{"formula": "Ta3Cr2", "sg": "I4/mmm", "xc": "PBEsol", "atomic volume [Å3/atom]": 15.0}